First-principles data

RPBE//rev-vdW-DF2 predicts that the reaction Ir(cod)* + O* → Ir(cyclo[CCH2CH2CHCHCH2CH2CH])* + OH* on Ir(211) (cod: 1,5-cyclooctadiene) has an Ea relative to separately adsorbed reactants of 1.16 eV.
optB88-vdW//rev-vdW-DF2 gives the surface reaction CH3OH(ads) + Br(ads) → CH3O(ads) + HBr(ads) on Mo(110) bearing 5.3 preadsorbed Br per nm² (in-plane cell area 1.12 nm²) (remark: the same calculation in rev-vdW-DF2 missed its lab check on clean surfaces' barriers; the layer rearranges into a higher form than its reference, and a lower one may exist) an Ea relative to separately adsorbed reactants of 1.29 eV and a reverse activation energy relative to the separately adsorbed products of 0.58 eV.
rev-vdW-DF2 predicts that the reaction Zn(C2H5)2F* + RuF4* → Ru(C2H5)F4* + Zn(C2H5)F* on Ru(0001) (remark: this method missed its lab check; only an estimate, as no saddle converged) has an Ea relative to separately adsorbed reactants of 0.54 eV.
r2SCAN+rVV10//rev-vdW-DF2 gives the reaction C2H4* + O* → CH2CH* + OH* on Rh(111) (remark: the same calculation in rev-vdW-DF2 missed its lab check; the slab's lower magnetic state isn't used) an Ea relative to separately adsorbed reactants of 1.41 eV.
RPBE//rev-vdW-DF2 gives the reaction Cu(Cp)* + O* → Cu* + cyclo[CH(O)CHCHCHCH]* on Cu(111) (remark: the saddle is only one stage's, and another may be higher; DFT didn't follow the whole path; the top lies below the separated reactants or products) an Ea relative to separately adsorbed reactants of 1.17 eV.
optB88-vdW//rev-vdW-DF2 gives Al(N(CH3)2)3* + RuCl2(CO)3* → Al(N(CH3)2)3Cl* + RuCl(CO)3* on the Al-terminated RuAl(100) surface (remark: the same calculation in rev-vdW-DF2 missed its lab check; close to its periodic image, so may depend on the cell's size; further bonds break past the saddle) an Ea relative to separately adsorbed reactants of 0.99 eV.
RPBE//rev-vdW-DF2 predicts that the surface reaction N(CH3)3* + O* ⟶ CH3N(CH2)CH3* + OH* on the W(110) slab has an Ea relative to separately adsorbed reactants of 1.57 eV.